Relaxed structures from a DFT study of Fe on Si's site at the C core of the Lomer edge dislocation in SiC (F-43m)

They can include metastable forms and reference structures, such as a clean host or a free molecule. Learned potentials proposed many of the starting structures, and made any amorphous part.

The defect in the dipole's cell (C280FeSi279, charge -1, net moment 5 μB), relaxed in r2SCAN:
560
Lattice="15.3561 -15.482 -1.5404 15.3562 15.482 1.5401 0 0 12.3218" pbc="T T T"
Si 15.31 -13.82 -0.001
C 16.969 -12.723 0
C 13.916 -12.649 0
Si 15.751 -9.394 0.002
Si 18.83 -9.441 0
Si 12.736 -9.322 0
Si 9.729 -9.21 0
C 20.433 -8.354 0
C 14.276 -8.264 0
C 17.316 -8.301 0.001
C 8.187 -8.195 0
C 11.27 -8.207 0.001
Si 6.648 -5.162 0
Si 9.725 -5.163 0
Si 12.734 -5.073 0
Si 15.732 -4.989 0
Si 18.823 -4.947 0
Si 21.967 -4.885 0.004
Si 25.119 -4.883 0.003
C 8.187 -4.177 0
C 5.178 -4.059 0
C 11.196 -4.059 0
C 14.163 -3.907 0
C 17.214 -3.86 0
C 20.339 -3.792 0
C 26.751 -3.804 0.005
C 23.531 -3.713 0.009
Si 7.037 -1.04 0
Si 9.336 -1.04 0
Si 4.175 -0.677 0
Si 12.197 -0.678 0
Si 1.121 -0.581 -0.002
Si 15.25 -0.583 0
Si 18.356 -0.515 -0.001
Si 28.722 -0.514 -0.006
Si 21.552 -0.367 -0.003
Si 25.515 -0.388 -0.01
C 15.065 -14.905 1.54
Si 14.072 -11.565 1.54
Si 17.122 -11.631 1.54
C 18.76 -10.56 1.54
C 15.665 -10.487 1.54
C 12.676 -10.374 1.54
Si 8.187 -7.184 1.54
Si 11.272 -7.188 1.54
Si 14.287 -7.197 1.54
Si 17.327 -7.19 1.54
Si 20.436 -7.206 1.541
Si 23.544 -7.21 1.541
C 6.64 -6.176 1.54
C 9.734 -6.176 1.54
C 12.777 -6.118 1.54
C 15.787 -6.082 1.54
C 18.868 -6.074 1.54
C 21.985 -6.043 1.542
Si 8.187 -3.175 1.54
Si 5.249 -3.017 1.54
Si 11.124 -3.017 1.54
Si 14.041 -2.822 1.54
Si 17.097 -2.759 1.54
Si 20.259 -2.667 1.54
Si 26.825 -2.67 1.539
Si 23.548 -2.546 1.54
C 6.771 -2.049 1.54
C 9.603 -2.049 1.54
C 3.929 -1.759 1.54
C 12.444 -1.759 1.54
C 15.463 -1.671 1.54
C 18.558 -1.612 1.54
C 28.525 -1.612 1.539
C 21.77 -1.482 1.54
Si 6.233 1.435 1.54
Si 10.14 1.435 1.54
Si 3.045 1.598 1.54
Si 13.327 1.597 1.54
Si 16.418 1.662 1.54
Si 19.439 1.758 1.54
Si 27.645 1.754 1.535
Si 22.255 2.084 1.54
Si 24.832 2.079 1.538
C 8.188 2.408 1.54
C 4.78 2.656 1.54
C 11.595 2.654 1.54
C 14.762 2.757 1.54
C 17.814 2.83 1.54
C 20.7 3.049 1.541
C 26.385 3.047 1.54
C 23.544 3.32 1.541
Si 6.623 5.945 1.54
Si 9.753 5.945 1.54
Si 12.902 6.039 1.54
Si 15.982 6.086 1.54
Si 18.992 6.164 1.541
Si 22.002 6.274 1.541
C 8.187 7.108 1.541
C 11.299 7.126 1.54
C 14.417 7.177 1.54
C 17.453 7.219 1.541
C 20.46 7.275 1.541
Si 18.995 10.41 1.54
Si 12.907 10.532 1.542
Si 15.995 10.495 1.54
C 14.514 11.622 1.539
C 17.566 11.575 1.54
C 25.313 -1.484 1.552
Si 15.31 -13.82 3.082
C 16.969 -12.723 3.081
C 13.916 -12.649 3.08
Si 15.75 -9.394 3.079
Si 18.829 -9.442 3.08
Si 12.736 -9.322 3.081
Si 9.729 -9.21 3.081
C 20.431 -8.356 3.08
C 14.276 -8.264 3.08
C 17.316 -8.302 3.079
C 8.187 -8.195 3.08
C 11.27 -8.207 3.08
Si 6.648 -5.162 3.081
Si 9.725 -5.163 3.081
Si 12.734 -5.073 3.081
Si 15.732 -4.989 3.081
Si 18.823 -4.948 3.08
Si 21.968 -4.884 3.08
Si 25.121 -4.884 3.08
C 8.187 -4.177 3.081
C 5.177 -4.059 3.081
C 11.196 -4.059 3.081
C 14.164 -3.906 3.081
C 17.215 -3.86 3.081
C 20.34 -3.792 3.08
C 26.747 -3.797 3.08
C 23.542 -3.701 3.08
Si 7.037 -1.04 3.08
Si 9.336 -1.04 3.081
Si 4.174 -0.677 3.081
Si 12.197 -0.678 3.08
Si 1.12 -0.582 3.081
Si 15.25 -0.583 3.081
Si 18.357 -0.516 3.081
Si 28.725 -0.517 3.08
Si 21.553 -0.367 3.08
Si 25.533 -0.37 3.08
C 5.897 0.377 3.08
C 10.477 0.376 3.081
C 2.798 0.515 3.081
C 13.575 0.514 3.08
C 16.663 0.576 3.08
C 19.76 0.673 3.081
C 27.324 0.674 3.08
C 22.724 1.067 3.081
C 24.362 1.067 3.08
Si 8.188 3.577 3.08
Si 4.907 3.761 3.08
Si 11.468 3.76 3.08
Si 14.608 3.85 3.08
Si 17.658 3.918 3.08
Si 20.609 4.099 3.08
Si 26.478 4.096 3.08
Si 23.545 4.284 3.08
C 6.597 4.781 3.08
C 9.779 4.781 3.08
C 12.971 4.92 3.08
C 16.066 4.992 3.08
C 19.053 5.109 3.08
C 22.014 5.269 3.08
C 25.074 5.269 3.08
Si 11.296 8.276 3.081
Si 14.405 8.288 3.081
Si 17.442 8.288 3.08
Si 20.458 8.295 3.081
C 9.742 9.439 3.082
C 12.865 9.401 3.082
C 15.942 9.4 3.08
C 18.953 9.364 3.081
Si 14.629 12.725 3.079
Si 17.687 12.661 3.08
C 16.265 13.812 3.08
C 15.068 -14.902 4.623
Si 14.082 -11.556 4.617
Si 17.126 -11.629 4.62
C 18.763 -10.559 4.62
C 15.672 -10.481 4.617
C 12.677 -10.375 4.62
Si 8.187 -7.185 4.621
Si 11.272 -7.189 4.621
Si 14.287 -7.197 4.621
Si 17.327 -7.191 4.62
Si 20.436 -7.206 4.619
Si 23.544 -7.21 4.62
C 6.64 -6.177 4.621
C 9.734 -6.177 4.621
C 12.777 -6.119 4.621
C 15.787 -6.082 4.621
C 18.868 -6.075 4.62
C 21.985 -6.044 4.618
Si 8.187 -3.175 4.621
Si 5.249 -3.017 4.621
Si 11.124 -3.017 4.621
Si 14.041 -2.822 4.621
Si 17.097 -2.759 4.621
Si 20.259 -2.667 4.621
Si 26.825 -2.67 4.622
Si 23.548 -2.546 4.621
C 6.771 -2.049 4.621
C 9.603 -2.049 4.621
C 3.929 -1.759 4.621
C 12.444 -1.759 4.621
C 15.463 -1.671 4.621
C 18.558 -1.612 4.621
C 28.525 -1.612 4.622
C 21.77 -1.482 4.621
C 25.313 -1.484 4.609
Si 6.233 1.435 4.621
Si 10.14 1.435 4.621
Si 3.045 1.598 4.621
Si 13.327 1.597 4.621
Si 16.418 1.662 4.621
Si 19.439 1.758 4.621
Si 27.645 1.754 4.626
Si 22.255 2.084 4.621
Si 24.832 2.079 4.623
C 8.188 2.408 4.621
C 4.78 2.655 4.621
C 11.595 2.654 4.621
C 14.762 2.757 4.621
C 17.814 2.83 4.621
C 20.7 3.049 4.62
C 26.385 3.047 4.62
C 23.544 3.32 4.619
Si 6.622 5.944 4.621
Si 9.753 5.944 4.621
Si 12.903 6.038 4.621
Si 15.983 6.085 4.621
Si 18.992 6.164 4.62
Si 22.003 6.274 4.62
C 8.187 7.106 4.621
C 11.3 7.125 4.621
C 14.418 7.174 4.621
C 17.453 7.219 4.62
C 20.46 7.275 4.62
Si 18.994 10.41 4.621
Si 12.908 10.532 4.621
Si 15.996 10.494 4.621
C 14.514 11.622 4.621
C 17.566 11.576 4.621
C 13.939 -12.628 6.15
Si 15.321 -13.813 6.162
C 16.979 -12.719 6.16
Si 15.751 -9.394 6.16
Si 18.831 -9.441 6.161
Si 12.737 -9.323 6.161
Si 9.729 -9.213 6.162
C 20.433 -8.354 6.161
C 14.277 -8.265 6.161
C 17.317 -8.302 6.16
C 8.188 -8.196 6.161
C 11.27 -8.209 6.161
Si 6.648 -5.163 6.161
Si 9.725 -5.163 6.161
Si 12.734 -5.073 6.161
Si 15.732 -4.989 6.161
Si 18.823 -4.947 6.161
Si 21.967 -4.885 6.157
Si 25.119 -4.883 6.158
C 8.187 -4.177 6.161
C 5.178 -4.059 6.161
C 11.196 -4.059 6.161
C 14.163 -3.907 6.161
C 17.214 -3.86 6.161
C 20.339 -3.792 6.161
C 26.751 -3.804 6.156
C 23.531 -3.713 6.152
Si 7.037 -1.04 6.161
Si 9.336 -1.04 6.161
Si 4.175 -0.677 6.162
Si 12.197 -0.678 6.161
Si 1.121 -0.581 6.163
Si 15.25 -0.583 6.161
Si 18.356 -0.515 6.162
Si 28.722 -0.514 6.166
Si 21.552 -0.367 6.164
Si 25.515 -0.388 6.171
C 5.898 0.377 6.161
C 10.477 0.376 6.161
C 2.8 0.516 6.162
C 13.575 0.515 6.161
C 16.662 0.577 6.161
C 19.758 0.674 6.161
C 27.326 0.677 6.166
C 22.721 1.068 6.16
C 24.356 1.062 6.155
Si 8.188 3.577 6.161
Si 4.909 3.762 6.161
Si 11.468 3.761 6.161
Si 14.607 3.85 6.161
Si 17.657 3.918 6.161
Si 20.607 4.102 6.159
Si 26.476 4.093 6.164
Si 23.545 4.284 6.16
C 6.598 4.782 6.161
C 9.779 4.781 6.161
C 12.971 4.92 6.161
C 16.066 4.993 6.161
C 19.051 5.11 6.159
C 22.013 5.27 6.159
C 25.075 5.269 6.159
Si 11.296 8.276 6.16
Si 14.405 8.288 6.16
Si 17.442 8.287 6.161
Si 20.458 8.294 6.161
C 9.742 9.439 6.159
C 12.866 9.401 6.16
C 15.942 9.4 6.161
C 18.953 9.363 6.161
Si 14.629 12.725 6.162
Si 17.687 12.661 6.161
C 16.265 13.812 6.162
C 25.259 -1.562 7.619
C 15.101 -14.897 7.701
Si 14.083 -11.557 7.701
Si 17.129 -11.628 7.701
C 18.765 -10.558 7.701
C 15.673 -10.482 7.701
C 12.677 -10.376 7.701
Si 8.187 -7.186 7.701
Si 11.272 -7.19 7.701
Si 14.287 -7.198 7.701
Si 17.328 -7.191 7.701
Si 20.438 -7.203 7.701
Si 23.544 -7.208 7.701
C 6.64 -6.177 7.701
C 9.734 -6.177 7.701
C 12.777 -6.119 7.701
C 15.788 -6.082 7.701
C 18.868 -6.074 7.701
C 21.987 -6.039 7.701
Si 8.187 -3.175 7.701
Si 5.249 -3.017 7.701
Si 11.124 -3.018 7.701
Si 14.041 -2.822 7.701
Si 17.097 -2.758 7.701
Si 20.262 -2.664 7.702
Si 26.799 -2.66 7.702
Si 23.564 -2.544 7.689
C 6.771 -2.049 7.701
C 9.604 -2.05 7.701
C 3.93 -1.759 7.701
C 12.444 -1.759 7.701
C 15.463 -1.671 7.701
C 18.557 -1.611 7.701
C 28.52 -1.607 7.704
C 21.77 -1.48 7.701
Si 6.237 1.436 7.701
Si 10.14 1.435 7.701
Si 3.052 1.6 7.702
Si 13.327 1.598 7.701
Si 16.416 1.662 7.701
Si 19.437 1.76 7.701
Si 27.679 1.778 7.706
Si 22.248 2.094 7.696
Si 24.833 2.056 7.71
C 8.189 2.408 7.701
C 4.785 2.657 7.701
C 11.595 2.654 7.701
C 14.761 2.757 7.701
C 17.812 2.831 7.701
C 26.384 3.042 7.701
C 20.693 3.055 7.697
C 23.547 3.319 7.694
Si 6.624 5.945 7.701
Si 9.753 5.945 7.701
Si 12.903 6.039 7.701
Si 15.982 6.085 7.701
Si 18.993 6.163 7.701
Si 22.003 6.27 7.702
C 8.188 7.108 7.701
C 11.299 7.126 7.701
C 14.417 7.176 7.701
C 17.453 7.218 7.701
C 20.461 7.273 7.701
Si 18.995 10.41 7.701
Si 12.907 10.532 7.7
Si 15.996 10.495 7.702
C 14.514 11.622 7.702
C 17.566 11.575 7.701
Si 15.322 -13.813 9.24
C 16.979 -12.719 9.242
Si 15.751 -9.394 9.242
Si 18.831 -9.441 9.242
Si 12.737 -9.323 9.241
Si 9.729 -9.213 9.241
C 20.434 -8.353 9.242
C 14.277 -8.265 9.242
C 17.317 -8.301 9.242
C 8.188 -8.196 9.241
C 11.27 -8.209 9.241
Si 6.648 -5.163 9.241
Si 9.725 -5.163 9.241
Si 12.735 -5.073 9.241
Si 15.732 -4.989 9.241
Si 18.824 -4.947 9.241
Si 21.973 -4.877 9.241
Si 25.117 -4.879 9.241
C 8.187 -4.177 9.241
C 5.178 -4.059 9.241
C 11.196 -4.059 9.241
C 14.164 -3.907 9.241
C 17.215 -3.86 9.241
C 20.34 -3.791 9.241
C 26.739 -3.796 9.241
C 23.541 -3.7 9.241
Si 7.04 -1.041 9.241
Si 9.338 -1.041 9.241
Si 4.182 -0.677 9.242
Si 12.197 -0.678 9.241
Si 1.137 -0.579 9.242
Si 15.249 -0.583 9.241
Si 18.353 -0.514 9.241
Si 28.74 -0.495 9.241
Si 21.549 -0.363 9.241
Fe 25.622 -0.366 9.241
C 5.904 0.377 9.242
C 10.477 0.376 9.242
C 2.812 0.517 9.242
C 13.574 0.515 9.241
C 16.66 0.577 9.241
C 19.752 0.676 9.241
C 27.456 0.771 9.241
C 22.693 1.093 9.241
C 24.286 1.094 9.241
Si 8.189 3.578 9.242
Si 4.911 3.763 9.242
Si 11.467 3.761 9.242
Si 14.607 3.851 9.242
Si 17.656 3.919 9.241
Si 20.608 4.1 9.241
Si 26.477 4.089 9.241
Si 23.547 4.274 9.241
C 6.599 4.783 9.242
C 9.779 4.782 9.242
C 12.97 4.92 9.242
C 16.065 4.993 9.242
C 19.052 5.109 9.241
C 22.016 5.265 9.241
C 25.074 5.266 9.241
Si 11.295 8.279 9.241
Si 14.403 8.291 9.242
Si 17.442 8.287 9.242
Si 20.458 8.294 9.241
C 9.741 9.441 9.241
C 12.863 9.405 9.242
C 15.942 9.4 9.242
C 18.953 9.363 9.241
Si 14.623 12.729 9.243
Si 17.687 12.661 9.241
C 16.267 13.812 9.242
C 13.939 -12.628 9.252
C 15.068 -14.902 10.78
Si 14.082 -11.556 10.785
Si 17.127 -11.628 10.782
C 18.764 -10.559 10.782
C 15.672 -10.481 10.786
C 12.677 -10.374 10.782
Si 8.187 -7.185 10.781
Si 11.272 -7.189 10.781
Si 14.287 -7.197 10.782
Si 17.328 -7.191 10.782
Si 20.437 -7.203 10.782
Si 23.544 -7.207 10.782
C 6.64 -6.177 10.782
C 9.734 -6.177 10.781
C 12.777 -6.119 10.782
C 15.788 -6.082 10.782
C 18.868 -6.074 10.782
C 21.987 -6.039 10.782
Si 8.187 -3.175 10.782
Si 5.249 -3.017 10.782
Si 11.124 -3.018 10.782
Si 14.041 -2.822 10.781
Si 17.097 -2.758 10.781
Si 20.262 -2.664 10.781
Si 26.799 -2.66 10.781
Si 23.563 -2.544 10.794
C 6.771 -2.049 10.782
C 9.604 -2.05 10.782
C 3.93 -1.759 10.782
C 12.444 -1.759 10.782
C 15.463 -1.67 10.782
C 18.557 -1.611 10.781
C 28.52 -1.607 10.779
C 21.769 -1.48 10.782
Si 6.237 1.436 10.782
Si 10.14 1.435 10.782
Si 3.052 1.6 10.782
Si 13.326 1.598 10.782
Si 16.416 1.662 10.782
Si 19.437 1.76 10.781
Si 27.679 1.778 10.777
Si 22.248 2.094 10.787
Si 24.833 2.056 10.772
C 8.189 2.408 10.782
C 4.785 2.657 10.782
C 11.595 2.654 10.782
C 14.76 2.757 10.782
C 17.811 2.832 10.782
C 26.384 3.042 10.782
C 20.693 3.055 10.786
C 23.547 3.319 10.789
Si 6.624 5.946 10.782
Si 9.753 5.946 10.782
Si 12.902 6.04 10.782
Si 15.982 6.086 10.782
Si 18.992 6.163 10.782
Si 22.003 6.27 10.781
C 8.188 7.109 10.782
C 11.299 7.127 10.782
C 14.417 7.177 10.782
C 17.453 7.218 10.782
C 20.461 7.273 10.781
Si 18.994 10.41 10.781
Si 12.901 10.539 10.782
Si 15.994 10.496 10.782
C 14.512 11.623 10.782
C 17.565 11.575 10.782
C 25.259 -1.562 10.864
C 5.898 0.377 12.322
C 10.477 0.376 12.322
C 2.8 0.516 12.321
C 13.575 0.514 12.322
C 16.662 0.576 12.322
C 19.758 0.674 12.322
C 27.326 0.677 12.316
C 22.721 1.068 12.323
C 24.356 1.062 12.327
Si 8.188 3.577 12.322
Si 4.909 3.762 12.322
Si 11.467 3.761 12.322
Si 14.607 3.851 12.322
Si 17.656 3.919 12.322
Si 20.607 4.102 12.324
Si 26.476 4.093 12.318
Si 23.545 4.284 12.323
C 6.598 4.782 12.322
C 9.779 4.782 12.322
C 12.97 4.92 12.322
C 16.065 4.993 12.322
C 19.051 5.111 12.324
C 22.013 5.27 12.323
C 25.075 5.269 12.323
Si 11.294 8.279 12.322
Si 14.403 8.291 12.322
Si 17.442 8.287 12.322
Si 20.458 8.294 12.321
C 9.741 9.441 12.323
C 12.863 9.405 12.322
C 15.942 9.4 12.322
C 18.953 9.363 12.322
Si 14.623 12.729 12.32
Si 17.687 12.661 12.322
C 16.267 13.813 12.321
